Computed values

Crystal, Symmetry, Case, Method, Result
trigonal HfTiGe, P31m, "Ta replacing Hf, 1 in 9", MS-PBEl, density of states within about 0.4 eV of the Fermi level 0.542 states/eV per atom
orthorhombic NbWV2S8, Pmm2, "neutral S monovacancy (next to 1 V and 2 W), 24-atom cell", r²SCAN+D3(BJ), density of states within about 0.4 eV of the Fermi level 0.333 states/eV per atom; spin polarisation near the Fermi level -29.10 %; net spin moment of the cell 5.492 μB; largest spin moment on one atom 1.299 μB
Sr3InO, Pm-3m, -, r²SCAN, density of states within about 0.4 eV of the Fermi level 0.626 states/eV per atom
trigonal Nb3Si5C8, P3m1, "Sb replacing Si (site 5 of 5), 20% Sb", HSE, density of states within about 0.4 eV of the Fermi level 0.228 states/eV per atom